Simulation summary

| Compound | Space group | Theory | Ratio of absorption cross-section to particle volume for a small sphere suspended in water at wavelengths of 400 to 700 nm [μm²/μm³] | Ratio of absorption cross-section to particle volume for a small sphere suspended in water at wavelengths of 700 to 1350 nm [μm²/μm³] |
|---|---|---|---|---|
| Ni₂SnTe₃ | P3̄m1 | r2SCAN+rVV10 | 17 | 4.4 |
| AgPt₂Te₃ | P3̄m1 | r2SCAN meta-GGA | 12 | 3.5 |
| Al₁₄GaZn | Amm2 | r2SCAN meta-GGA | 2.1 | 0.68 |
| Cr₃Ge₂Hf | P6₃/mmc | r2SCAN meta-GGA | 11 | 3.8 |
| AuGeP₂ | I4̄2d | r2SCAN meta-GGA | 14 | 11 |
| MoPdTi₆ | I4/mmm | r2SCAN meta-GGA | 12 | 4.5 |
| TiRh3 | Pm-3m | r2SCAN meta-GGA | 6.4 | 2.9 |
| Mg₆NSi₂ | Fm3̄m | r2SCAN meta-GGA | 8.5 | 4.7 |
| CuPd₆Zn₅ | Cmmm | r2SCAN meta-GGA | 23 | 5.3 |
| Pb₅Sc₆ | Ibam | r2SCAN meta-GGA | 14 | 4.7 |
| B₂BaIrRh | I4̄m2 | r2SCAN meta-GGA | 15 | 8.1 |
| Mg₄S₈Sc₃ | C2/m | r2SCAN meta-GGA | 1.2 | 5.0 |
| AgAu₆SiSr₂ | C2/m | r2SCAN meta-GGA | 27 | 4.6 |
| Fe₂MnRh | I4̄m2 | r2SCAN meta-GGA | 11 | 3.4 |
| S₃Se₂TeY₆ | C2/m | r2SCAN meta-GGA | 40 | 6.4 |
| Ag₆GaSn | P4/mmm | r2SCAN meta-GGA | 23 | 1.5 |